First-principles data

Compound, Case, Method, Remark, Result
α-cristobalite SiO2(101) with 4.9 single silanols per nm², "reaction O-SiH3* + N2H4 → O-SiH2(NHNH2)* + H2 (co-reactant's ligand exchange; following O-H* + SiH3(NiPr2) → O-SiH3* + HNiPr2; the grafted Si is bonded to one O of the surface), 1.63 nm² cell", RPBE//r2SCAN+rVV10, not checked against measurements, "E_ads before reaction (negative = bound) -0.45 eV; ΔE_rxn from the separated reactants to the separated products -0.51 eV; energy change from the separated reactants to the separated products, at the energetically preferred site found -0.64 eV; ΔE_rxn from the separated reactants to the adsorbed products, prior to desorption -0.50 eV; desorption energy E_des (gaseous product) -0.01 eV"
"clean Si(001)-2×1, strained by −3.0% in its plane", "reaction Si2H6(g) → SiH3* + SiH3* (dissociative adsorption; the two halves go to facing atoms of two dimer rows) at whichever two nearby dimer atoms give the lowest path (bare Si and bare Si), 2.22 nm² cell", r2SCAN+rVV10, not checked against measurements, "E_ads before reaction (negative = bound) -0.62 eV; energy of reaction from isolated reactants to product, at the best site identified -2.51 eV"
otherwise H-passivated Ge(001)-2×1 surface, "reaction Si2H6(g) → SiH3* + SiH3* (dissociative adsorption; SiH3 goes to the Ge atom and SiH3 to the Si atom) at the two atoms of one dimer (bare Ge and bare Si), surface cell area 2.56 nm²", rev-vdW-DF2//r2SCAN+rVV10, not checked against measurements, "E_ads before reaction (negative = bound) -0.48 eV; overall reaction energy, from the separated reactants to the product -2.02 eV"
bare monoclinic HfO2(-111), "ligand transfer O* + Hacac → O-H* + acac*, which hands acac to a top Hf atom (originally bonded to 6 O), 1.31 nm² cell", HSE06-D3(BJ)//r2SCAN+rVV10, not checked against measurements, "E_ads before reaction (negative = bound) -1.73 eV; reaction energy ΔE_r from the isolated reactants to the product -2.63 eV; reaction energy (from the separated reactants to the product, in the surface's lowest form found) -2.82 eV"
(0001) surface of β-Si3N4 covered with NH2 (6.0 nm⁻²) and NH (6.0 nm⁻²), "reaction N-SiH3* + NH2 → N-SiH2* + NH3 (hydrogen abstraction by a radical; following N-H* + SiH3(NiPr2) → N-SiH3* + HNiPr2; the grafted Si is bonded to one NH of the surface), 1.50 nm² surface cell", r2SCAN+rVV10, not checked against measurements; no other adsorption site was searched, adsorption energy E_ads of the reactant (negative = exothermic) -0.16 eV